r²SCAN+U predicts that Cd2Co3O8 [P-1] has an electrons per atom (filled shells, Cd 4d) of 9.9, a band centre from the valence band top (filled shells, Cd 4d) of -6.63 eV, an electrons per atom (filled shells, Co 3d) of 6.9, a band centre from the valence band top (filled shells, Co 3d) of -3.45 eV, an electrons per atom (filled shells, O 2p) of 5.0 and a band centre from the valence band top (filled shells, O 2p) of -3.09 eV.
DFT (r2SCAN) gives tetragonal KFrN4 [I4_1/amd, #141] an electrons per atom (filled shells, K 3p) of 6.0, a band centre from the Fermi level (filled shells, K 3p) of -15.36 eV, an electrons per atom (filled shells, N 2p) of 3.4 and a band centre from the Fermi level (filled shells, N 2p) of -7.60 eV.
DFT (r2SCAN) predicts that Pt9Zn2Ga [P4/mmm] has an electrons per atom (filled shells, Pt 5d) of 9.0, a band centre from the Fermi level (filled shells, Pt 5d) of -3.37 eV, an electrons per atom (filled shells, Zn 3d) of 10, a band centre from the Fermi level (filled shells, Zn 3d) of -7.06 eV, an electrons per atom (filled shells, Ga 4s) of 1.3 and a band centre from the Fermi level (filled shells, Ga 4s) of -6.86 eV.
DFT (r2SCAN) predicts that triclinic AlIn2TlF6 [P-1, #2] has an electrons per atom (filled shells, In 5p) of 0.6, a band centre from the valence band top (filled shells, In 5p) of -4.17 eV, an electrons per atom (filled shells, Al 3p) of 0.5, a band centre from the valence band top (filled shells, Al 3p) of -5.83 eV, an electrons per atom (filled shells, F 2p) of 5.6 and a band centre from the valence band top (filled shells, F 2p) of -4.65 eV.
r²SCAN+U gives K6Na2MnW6O24·12H2O [R-3m] an electrons per atom (filled shells, O 2p) of 4.9, a band centre from the valence band top (filled shells, O 2p) of -2.61 eV, an electrons per atom (filled shells, H 1s) of 0.4 and a band centre from the valence band top (filled shells, H 1s) of -6.76 eV.
DFT (r2SCAN) gives orthorhombic IrFeMg2Ge2 [Ibam, #72] an electrons per atom (filled shells, Ge 4p) of 3.6 and a band centre from the Fermi level (filled shells, Ge 4p) of -3.66 eV.
DFT (r2SCAN) gives trigonal Al2Pd2Mg [P-3m1, #164] an electrons per atom (filled shells, Pd 4d) of 9.4, a band centre from the Fermi level (filled shells, Pd 4d) of -3.70 eV, an electrons per atom (filled shells, Al 3p) of 2.3 and a band centre from the Fermi level (filled shells, Al 3p) of -3.04 eV.
DFT (r2SCAN) predicts that tetragonal Ga8Fe4Sc [I4/mmm, #139] has an electrons per atom (filled shells, Ga 4p) of 2.3 and a band centre from the Fermi level (filled shells, Ga 4p) of -4.32 eV.
DFT (r2SCAN) predicts that monoclinic Cu2Na2S3 [C2/m, #12] has an electrons per atom (filled shells, Cu 3d) of 9.6, a band centre from the Fermi level (filled shells, Cu 3d) of -2.30 eV, an electrons per atom (filled shells, S 3p) of 5.0 and a band centre from the Fermi level (filled shells, S 3p) of -3.33 eV.
r²SCAN+rVV10 predicts that SrZnAsBr [R-3m] has an electrons per atom (filled shells, Zn 3d) of 10, a band centre from the valence band top (filled shells, Zn 3d) of -6.97 eV, an electrons per atom (filled shells, As 4s) of 1.8, a band centre from the valence band top (filled shells, As 4s) of -10.55 eV, an electrons per atom (filled shells, As 4p) of 4.8 and a band centre from the valence band top (filled shells, As 4p) of -2.27 eV.
DFT (r2SCAN) gives tetragonal ThAsS [P4/nmm, #129] an electrons per atom (filled shells, Th 6d) of 2.4, an electrons per atom (filled shells, Th 5f) of 0.7, a band centre from the Fermi level (filled shells, Th 5f) of -2.75 eV, an electrons per atom (filled shells, As 4s) of 1.6, a band centre from the Fermi level (filled shells, As 4s) of -11.20 eV and an electrons per atom (filled shells, As 4p) of 3.3.
DFT (r2SCAN) predicts that tetragonal CuPt5Pd4 [P4/mmm, #123] has an electrons per atom (filled shells, Pd 4d) of 9.2, a band centre from the Fermi level (filled shells, Pd 4d) of -2.81 eV, an electrons per atom (filled shells, Pt 5d) of 9.0, a band centre from the Fermi level (filled shells, Pt 5d) of -3.12 eV, an electrons per atom (filled shells, Cu 3d) of 9.7 and a band centre from the Fermi level (filled shells, Cu 3d) of -2.42 eV.
DFT (r2SCAN) gives RbEu3F10 [Fm-3m] an electrons per atom (filled shells, Rb 4p) of 5.9, a band centre from the valence band top (filled shells, Rb 4p) of -7.58 eV, an electrons per atom (filled shells, Eu 5d) of 0.9, a band centre from the valence band top (filled shells, Eu 5d) of -3.26 eV, an electrons per atom (filled shells, Eu 4f) of 6.1 and a band centre from the valence band top (filled shells, Eu 4f) of -0.56 eV.
DFT (r2SCAN) gives tetragonal Rh5La2P2 [P4/mmm, #123] an electrons per atom (filled shells, La 5d) of 2.1, a band centre from the Fermi level (filled shells, La 5d) of -3.03 eV, an electrons per atom (filled shells, La 4f) of 0.3, a band centre from the Fermi level (filled shells, La 4f) of -2.13 eV, an electrons per atom (filled shells, Rh 4d) of 8.3 and a band centre from the Fermi level (filled shells, Rh 4d) of -2.69 eV.
DFT (r2SCAN) gives tetragonal Al3Pd2Co [P4/mmm, #123] an electrons per atom (filled shells, Co 3d) of 8.0, a band centre from the Fermi level (filled shells, Co 3d) of -2.01 eV, an electrons per atom (filled shells, Pd 4d) of 9.4, a band centre from the Fermi level (filled shells, Pd 4d) of -4.28 eV, an electrons per atom (filled shells, Al 3p) of 2.2 and a band centre from the Fermi level (filled shells, Al 3p) of -4.38 eV.
DFT (r2SCAN) predicts that cubic AlZnAuPd [F-43m, #216] has an electrons per atom (filled shells, Al 3p) of 2.7 and a band centre from the Fermi level (filled shells, Al 3p) of -4.21 eV.